Computed values

1. pristine GaAs(110), surface As atom (bonded to 3 Ga, and to Zr of the adsorbate; 0.2 Å below the adsorbate-free surface's top heavy atom) beside intact adsorbed Zr(NMe2)4, adsorbate coverage of 0.74 per nm²: PBEsol ΔSCF on r²SCAN+rVV10 geometries (remark: its lab check passed, but had no case like this; its calibration, in a metal, may not carry over) core-level As 3d5/2 binding energy (from the vacuum level of the adsorbate-free surface, calibrated to one measured line) 45.39 eV
2. pristine In0.5Ga0.5As(110), surface As atom (bonded to 2 Ga and In, and to F of the adsorbate; 0.6 Å below the adsorbate-free surface's top heavy atom) beside reacted XeF2 (split into Xe (with no bond to the surface), F (on Ga) and F (on As)), adsorbate coverage of 0.69 per nm²: r²SCAN ΔSCF on r²SCAN+rVV10 geometries (remark: its lab check passed, but had no case like this; the alloy is an ordered stand-in; its calibration, in a metal, may not carry over; other products may be lower) core-level As 3d5/2 binding energy (from the vacuum level of the adsorbate-free surface, calibrated to one measured line) 46.90 eV
3. pristine Pd(111), As atom (bonded to 3 Pd of the surface) of reacted AsH3 (split into As (on Pd) and 3 × H (on Pd)), adsorbate coverage of 0.95 per nm²: r²SCAN ΔSCF on r²SCAN+rVV10 geometries (remark: its lab check passed, but had no case like this; its calibration, in a metal, may not carry over; other products may be lower) core-level As 3d5/2 binding energy (from the Fermi level, calibrated to one measured line) 40.73 eV